Calculated properties

* Zr₂Hf₆C₄N in No. 12: r2SCAN (remark: doubtful: the average over energy may be far from the value at the Fermi level itself, and can even change the other way) density of states within about 0.4 eV of the Fermi energy 0.337 states/eV per atom
* Sr2MgPd4Si3 in P-4m2, neutral Mg-on-Si antisite (5-fold site), 40-atom cell: r2SCAN+SOC density of states within about 0.4 eV of the Fermi energy 0.466 states/eV per atom